DFT results

VTaO4 (No. 109) was studied in r²SCAN+U, where its shear modulus μ equals 105 GPa and its Young's modulus equals 274 GPa.
Ni4Zr3Sb4 (No. 121) was studied in DFT (r2SCAN), where its shear modulus μ equals 69 GPa and its Young's modulus equals 172 GPa.